DFT results

Q: What does r2SCAN meta-GGA give for InAl4Sb5 in I-4m2 (ε_biax = -2.4% in the (001) plane)?
A: The elastic strain energy is 9.555 meV per atom and the half-trace of the in-plane stress tensor (compression negative) is -2.147 GPa.

Task: estimate the PET-MAD-S 1.6 (machine-learned potential) result for alpha-tungsten diphosphide (under uniaxial strain of +3% in the [100] direction).
Answer: elastic strain energy 10.02 meV per atom and σ (uniaxial, tension positive) 6.770 GPa

Task: estimate the GGA-PBEsol result for YGaF6 in Fm-3m (ε_biax = -1% in the (001) plane).
Answer: elastic strain energy 2.758 meV per atom and half-trace of the in-plane stress tensor (compression negative) -2.724 GPa

Q: What does MACE-MPA-0 (machine-learned potential) give for Ga5AlP4Sb2 in Pmm2 (ε_biax = +1.5% in the (001) plane)?
A: The elastic strain energy is 3.089 meV per atom and the half-trace of the in-plane stress tensor (compression negative) is 1.391 GPa.

Q: What does revTPSS give for SiGe in P63mc (-0.5% biaxial strain in the (10-10) plane)?
A: The elastic strain energy is 0.652 meV per atom and the half-trace of the in-plane stress tensor (compression negative) is -0.938 GPa.

Q: What does SevenNet-0 (machine-learned potential) give for CdGaSbTe in R3m (+1.5% biaxial strain in the (0001) plane)?
A: The elastic strain energy is 2.276 meV per atom and the half-trace of the in-plane stress tensor (compression negative) is 0.739 GPa.

Task: estimate the GGA-PBEsol result for magnesium boron nitride in P63/mmc ((11-20) plane strained biaxially by +1%, remaining dimensions unchanged).
Answer: elastic strain energy 1.779 meV per atom and half-trace of the in-plane stress tensor (compression negative) 2.417 GPa

Task: estimate the GGA-PBEsol result for Cs2SrCdCl6 in Fm-3m (ε_biax = +0.8% in the (110) plane).
Answer: elastic strain energy 0.531 meV per atom and half-trace of the in-plane stress tensor (compression negative) 0.331 GPa